DFT (LDA) predicts that calomel (HgCl) has an electron effective mass of 0.51 electron masses. DFT-PBEsol gives ordered Hf₀.₁₂₅Ti₀.₈₇₅N (space group P2/m) (under biaxial strain of -1.5% in the (100) plane) a longest distance from Ti to its first shell of neighbours of 2.177 Å and a strain normal to the (100) plane of 0.946 %.